With r²SCAN, we obtain for a V_O–F complex near the Si(001)/HfO<sub>2</sub> interface (depth 6.5 Å into a-HfO<sub>2</sub> above interface 1, the upper Si(001) face) (remark: one site in one model; a lower structure may be missing; not checked against measurements) an E<sub>b</sub> (>0 bound) vs. interstitial F at 6.0 Å in a-HfO<sub>2</sub>, E<sub>F</sub> = E<sub>VBM</sub>(Si) of 2.25 eV and an energy gained by binding F, relative to interstitial F 6.0 Å into a-HfO<sub>2</sub>, for E<sub>F</sub> at the centre of the Si gap of 2.25 eV. With r²SCAN ΔSCF on r²SCAN+rVV10 geometries, we obtain for a Zr atom (in C6H18N3Zr; bonded to 3 N, and to 3 O of the surface) of the adsorbed product of the step O-H* + Zr(NMe2)4 → O-Zr(NMe2)3* + HNMe2 on a-HfO<sub>2</sub> functionalized with OH at 6.7 groups/nm² (adsorbed at an areal density of 0.84/nm²) (remark: not checked against measurements; one small patch, and a learned potential made the glass; the product may have lower forms; less sure for a transition metal in a compound) a Zr 3d5/2 CLS relative to Zr bonded to 4 N in gaseous TDMAZ of -0.29 eV, an initial-state part of the Zr 3d5/2 shift (relative to Zr bonded to 4 N in gaseous Zr(NMe2)4) of 0.56 eV and a final-state (screening) part of the Zr 3d5/2 shift (relative to Zr bonded to 4 N in gaseous Zr(NMe2)4) of -0.85 eV. With B3LYP-D4/C-PCM, we obtain for the first intermediate in the aqueous cleavage of the Si-O bond of Si(OH)2-O in the ring Si(OH)2O(SiH2O)4 (a cluster model of SiO2) by HF with H3PO4 (3 further explicit waters, etchant at 1 mol/L, its parts already together, associative path; at this point: adduct) a Si(central)–O(leaving) bond length of 1.784 angstrom, a length of the new Si-F bond of 1.710 angstrom and an angle of the new bond relative to the bond to the leaving group of 177 degrees. Calculations on a Ga atom (bonded to 4 O; 3.21 Å from the defect) at an O vacancy holding one H (charge +1; as H on metal; the missing O was bonded to 1 Ga and 3 Zn; nearest metals Ga at 1.8 Å, Zn at 2.1 Å, Zn at 2.6 Å, Zn at 2.8 Å and Ga at 3.2 Å) in amorphous Ga-Zn oxide (Ga:Zn = 1:5) with r²SCAN (remark: not checked against measurements; a learned potential made the glass; without the cell's charged background, about 0.2 eV higher per unit of positive charge; with the core hole its sign may differ) yield a Ga 1s binding energy shift without final-state effects, relative to the Ga average in the defect-free film of -0.08 eV and an initial-state Ga 1s core-level shift (CLS) from the same atom's binding energy in the pristine structure of -0.08 eV. Calculations on a Ga atom (bonded to 4 O at 1.79 to 1.89 Å) (the higher in coupling of 2 such) in amorphous In-Ga-O with In:Ga = 1:5 (pristine structure from quench run 6) with HSE06 on r²SCAN geometries (remark: such values missed their lab check; a learned potential made the glass) yield a C_Q (e²qQ/h) of ⁷¹Ga of 25.6 MHz. With PBEsol on rescaled r²SCAN geometries, we obtain for an additional O atom in a-Ru<sub>50</sub>Zr<sub>50</sub> (single model, transition state limiting the easiest long-range path, neighbours Zr (2.04 Å), Zr (2.04 Å), Ru (2.06 Å), ZPE not included) (remark: not checked against measurements; a most stable site has a host atom moved to another place, and a lower one may have been missed; for H in metallic glasses such barriers are mostly above the measured ones; a learned potential made the glass) an E<sub>a</sub> for diffusion of 2.45 eV. With rev-vdW-DF2, we obtain for Si<sub>2</sub>Cl<sub>6</sub> on Ni/Si-terminated NiSi(111) with 6.9 preadsorbed CO per nm² (slab area 1.16 × 10⁻¹⁴ cm² per cell) (remark: this method missed its lab check on clean surfaces; the surface itself rearranges) an E<sub>ads</sub> (negative if bound) of -0.57 eV and a ΔE<sub>ads</sub> relative to the clean surface (positive = weaker adsorption) of -0.03 eV. Calculations on H at an interstitial site adjacent to a Si-on-Hf antisite defect in HfSiO<sub>4</sub> in No. 141 (charge 0, spin 1/2, about C1 symmetry, nucleus: H with 1 O at 0.98 Å, part of the defect, 2.31 Å from the atom with the most spin) with HSE (remark: this charge is never the stable one) yield a smallest-magnitude principal value of the ¹H hyperfine tensor of 15.7 MHz, a ¹H principal hyperfine coupling constant (intermediate in magnitude) of -18.5 MHz and a largest-magnitude principal value of the ¹H hyperfine tensor of -26.2 MHz. Calculations on Mg- and Nb-codoped o-HfO<sub>2</sub> (Pca2₁), Mg at 6.25% and Nb at 12.5% of the cation sublattice (σ = 0, single SQS configuration, Hf<sub>26</sub>Nb<sub>4</sub>Mg<sub>2</sub>O<sub>64</sub>) with DFT-LDA (remark: not checked against measurements) yield an isotropic aggregate bulk modulus, (K<sub>V</sub> + K<sub>R</sub>)/2 of 221 GPa and a Hill average of the shear modulus, μ<sub>H</sub> of 112 GPa. Calculations on a free-standing 0.23 nm thick (0001) film of Ti in P63/mmc (1 atomic layer) with PBEsol on rescaled r²SCAN geometries yield a maximum atomic magnetic moment of 1.39 μB and a summed site magnetic moments Σm_i per 1-atom cell of 1.39 μB. With r²SCAN-D4/SMD//B3LYP-D4, we obtain for the aqueous cleavage of the Si-O bond of Si(OSiH3)(OH)2-OSiH3 (a cluster model of SiO2) by H3PO4 with H3O⁺ (3 further explicit waters, etchant at 1 mol/L, its parts already together, associative path) (remark: this method missed its lab check) a ΔG(separated reactants → reactant complex) at 25 °C of 24.2 kJ mol⁻¹, a G<sub>rel</sub> of the 1st TS (forming Si–O bond, 25 °C, zero at separated reactants) of 69.9 kJ mol⁻¹, a G<sub>rel</sub> of the 1st intermediate (adduct, T = 25 °C, referenced to separated reactants) of 58.4 kJ mol⁻¹, a Gibbs free energy of the second transition state (H transfer) relative to the separated reactants at 25 °C of 66.3 kJ mol⁻¹, a G<sub>rel</sub> of intermediate 2 (adduct, 25 °C, reference: reactants at infinite separation) of 70.7 kJ mol⁻¹ and a ΔG of the product complex vs. separated reactants (25 °C) of 40.4 kJ mol⁻¹. Calculations on Nb incorporated on the Ga sublattice in GaP (lowest-energy configuration for each charge state) with DD-r²SCAN (remark: not checked against measurements) yield a principal value of the isotropic elastic dipole tensor, P, for q = 0 (positive = expansive) of 4.5 eV. With PBEsol ΔSCF on r²SCAN+rVV10 geometries, we obtain for a C atom (in a molecule with no bond to the surface; bonded to 3 H and Si; C-Si 1.86 Å; one of 2 alike) of intact adsorbed SiMe3(OEt) on (0001) face of ruthenium with 25% of its hcp hollows filled by oxygen in a 2×2 superstructure (adsorbed at an areal density of 0.99/nm²) (remark: not checked against measurements; the hole is probably overscreened in this small cell) a core-level C 1s binding-energy shift (relative to C bonded to 3 H and Si in gaseous SiMe3(OEt), after adding the adsorbate-free surface's work function) of -0.12 eV. With r²SCAN, we obtain for K incorporated on the Si sublattice in RuSi in No. 221 a Bader charge on K of 0.47 e, a K magnetic moment of 0 μB, a defect relaxation volume of 8.9 Å^3, a minimum K-Ru distance of 2.68 angstrom and a minimum K-Si distance of 2.94 angstrom. Calculations on Hg incorporated on the Sn sublattice in rutile SnO<sub>2</sub> in No. 136 (charge +1, spin 1/2, about C2h symmetry, nucleus: Sn with 6 O at 2.03 to 2.09 Å, 2.03 Å from the atom with the most spin, mean of 2 alike) with HSE (remark: the isotropic part lacks core polarization) yield a ¹¹⁹Sn isotropic hyperfine parameter of 187 MHz and an anisotropic ¹¹⁹Sn hyperfine coupling constant b (A∥ = a + 2b) of -2.10 MHz. With harmonic transition-state theory on RPBE//rev-vdW-DF2, we obtain for the reaction Ru(chd)(CO)3* → Ru(cyclo[CH2CHCHCHCHCH])(CO)3* + H* on Al-terminated RuAl(100) precovered with 1.9 CH3CH(CH2)CH3 per nm² (1.61 nm² cell, chd: 1,3-cyclohexadiene) (remark: may be too fast, as any rise to the separated fragments isn't counted; the reactant is unbound in this method, so this means little) a lg(k<sub>fwd</sub>/s⁻¹) at 200 °C of 1.2, a lg(k<sub>fwd</sub>/s⁻¹) at 300 °C of 3.4 and a lg(k<sub>fwd</sub>/s⁻¹) at 400 °C of 5.0.